Calculated properties

Calculations on CsLiTlBi [R3m] with PET-MAD-S 1.6 (machine-learned potential) (remark: without LO-TO splitting) yield a maximum zone-center phonon frequency (no LO-TO splitting) of 294 1/cm. Calculations on the (110) facet of B2 GaRh (slab thickness = 4.2 Å) with PBEsol yield a DOS near EF (about ±0.2 eV) of 0.699 states/eV per atom.